DFT results

[r²SCAN+rVV10] glassy SiO₂ of low density, one CH4 molecule, site of lowest insertion energy in one supercell, nearest atom of the unperturbed glass 3.45 Å from its center, tightest contact H–O 2.93 Å (remark: not checked against measurements; the glass is a bond-switching model): E(host + dissolved gas) − E(host) − E(free gas) = -0.34 eV, zero-point vibrational energy (ZPVE) correction to the solution energy = 0.03 eV
[ωB97X-D3(BJ)] gaseous [(NbF5)2]⁻, doublet, anion of: niobium pentafluoride dimer: zero-point vibrational energy (ZPVE) = 0.613 eV
[B2GP-PLYP-D3(BJ)//ωB97X-D3(BJ)] gas-phase dissociative ionization e⁻ + BMe → B + CH3⁺ + 2 e⁻ (remark: not checked against measurements): 0 K thermochemical threshold energy = 13.61 eV
[ωB97M-V/SMD//B3LYP-D4] the first intermediate in the aqueous cleavage of the Si-N bond of Si(OH)2-NH in the ring Si(OH)2NH(SiH2NH) (a cluster model of silicon nitride) by water (helped by H3PO4), 3 further explicit waters, etchant at 1 mol/L, associative path; at this point: adduct: Si-N Wiberg bond order (bond to the leaving group) = 0.75, intrinsic atomic orbital (IAO) charge on the Si center = 1.82 e, q_IAO(leaving N) = -1.19 e
[HISS] water molecule taken up intact or as two OH groups by amorphous InGaZnO₄ formed by cooling at 3 kelvin per picosecond, at a site beside a void where it rests at charge 0 as two hydroxyls, with O bonded to Ga at 1.90 Å, In at 2.29 Å, and O bonded to Ga at 1.99 Å, Ga at 2.05 Å, Zn at 2.21 Å (remark: a learned potential made the glass; not checked against measurements, and a related check on crystals missed; one site in one model): ΔE(molecule → 2 OH) = -0.28 eV
[ωB97M-V//ωB97X-D3(BJ)] the gas-phase dissociation CuCl(PH3) → CuCl + PH3 (remark: not checked against measurements): bond dissociation energy (BDE) at 0 K = 1.64 eV
[HSE06 band edges on the r²SCAN+rVV10 line-up] shorted thin-film capacitor of wurtzite-structured ZnO(0001) with Nb-terminated NbN(111) as top and bottom electrodes, thickness 8 cation planes, NaCl-type NbN strained to the film, monodomain (remark: this method missed its lab check; an interface reacted; carriers spilled into the film in r2SCAN+rVV10, so barriers and fields reflect a pinned band edge, not the interface): electron Schottky barrier height with polarization pointing away from the interface = -0.57 eV, φBn at the interface where P points from the film into the electrode = 0.44 eV, p-type Schottky barrier with polarisation pointing away from the interface = 3.12 eV, Φp (P pointing toward the interface) = 2.11 eV
[G₀W₀@r²SCAN + r²SCAN relaxation energies] sinoite (disilicon dinitride oxide), palladium at the silicon position (remark: less sure for a partly filled d or f shell; an unsure finite-size correction; the host's gap may be too narrow; not converged with the cell's size; not checked against measurements): (3−/2−) triple acceptor level above the valence band = 5.37 eV, (4−/3−) transition level above the valence band = 6.22 eV
[ωB97M-V//ωB97X-D3(BJ)] ZrClBr₂ + Cl⁺ + 2e⁻ channel in the electron ionization of gas-phase ZrCl₂Br₂ (remark: not checked against measurements): 0 K thermochemical threshold energy = 17.82 eV
[r²SCAN + transition-state theory with r²SCAN vibrations] Mo adatom on Mo/Si-terminated A15 Mo3Si(100), most stable termination, unreconstructed (remark: this method missed its lab check on pure metals' adatoms): log10 of the defect diffusion coefficient in cm²/s at 300 °C along the slower of two orthogonal surface directions = -18.3, log₁₀ of the surface diffusion parameter δD_s (cm³/s) for mass transport on a stoichiometric crystal at 100 °C, along the lower-diffusivity of two orthogonal in-plane axes = -52.1, log₁₀ of the surface diffusion parameter δD_s (cm³/s) for mass transport on a stoichiometric crystal at 300 °C, along the lower-diffusivity of two orthogonal in-plane axes = -37.2, log₁₀ of the surface diffusion parameter δD_s (cm³/s) for mass transport on a stoichiometric crystal at 400 °C, along the lower-diffusivity of two orthogonal in-plane axes = -33.1
[r²SCAN+rVV10] SiOₓ (amorphous, x = 1.75, cell formula Si₄₀O₇₀), reaction Si-Si + H2O → Si-OH + H-Si of one molecule with one Si-Si bond, at one 2.35 Å bond picked for a low product and as typical, with the attacked Si bonded to 3 O and 1 Si, and the leaving Si to 3 O and 1 Si at angles of 102°, 103° and 132° to the bond (remark: the glass is a bond-switching model; other bonds change too): zero-point energy correction to the transition-state energy relative to the free gas and the empty glass = -0.02 eV
[r²SCAN + T-matrix and Boltzmann transport] aluminium arsenide, copper at the aluminum position, defects of charge -2 at 1 × 10²⁰ cm⁻³, no scattering by free electrons or holes (remark: this method missed its lab check on dopants that give free carriers; the defect's scattering is probably a little low): κL (300 K, boundary MFP 20 nm) = 6.87 W/m·K, κL (300 K, boundary MFP 100 nm) = 14.6 W/m·K, κL (300 K, boundary MFP 1000 nm) = 27.3 W/m·K
[r²SCAN-D4//ωB97X-D3(BJ)] reactant complex of the gas-phase oxidative addition Ru(acac)2(CO) + NH3 → RuH(acac)2(NH2)(CO), singlet; acac: acetylacetonate (remark: not checked against measurements): H − H(separated reactants) at 298 K = -125.9 kJ/mol
[B3LYP-D4/C-PCM] Si-N bond-breaking reaction in wet etching of silicon nitride by aqueous HF plus H₃O⁺ (cluster model Si(NH₂)₃-NHSi(OH)₃), 1 M pre-complexed etchant, +3 explicit H2O, associative route (remark: this method missed its lab check; probably overstates the barrier, as another protonated group would leave first; another path, with a much lower barrier, may be taken instead; ωB97M-V's Si-N barriers are far below those from measured etch rates): Gibbs energy change at 25 °C on going from the structure at the foot of the ωB97M-V barrier to the one at its top = 72.5 kJ/mol
[ωB97M-V//ωB97X-D3(BJ)] gas-phase elimination of an atomic chlorine anion from AlCl₂(OCH₂CF₃)⁻ to leave AlCl(OCH₂CF₃) (remark: not checked against measurements): E_diss at 0 K = 2.67 eV
[scalar-relativistic CCSD(T)] single gas-phase pair of neutral Cr and La atoms, lowest-energy electronic solution found, head-on encounter, energy as ECM (remark: not checked against measurements): minimum internuclear distance at a collision energy of 1 eV = 1.846 Å, minimum internuclear distance at a collision energy of 30 eV = 1.339 Å, minimum internuclear distance at a collision energy of 100 eV = 1.082 Å, minimum internuclear distance at a collision energy of 300 eV = 0.855 Å, minimum internuclear distance at a collision energy of 1000 eV = 0.616 Å, minimum internuclear distance at a collision energy of 3000 eV = 0.4424 Å